Calculated properties

orthorhombic lanthanum tantalate, shear strain of +2.4% between the [100] and [010] directions; DFT (PBE) (remark: doubtful); conduction-band effective mass 1.19 m₀
MgCoGeO4 (space group Pnma); PBE+U; net magnetization 0.00 μ_B/atom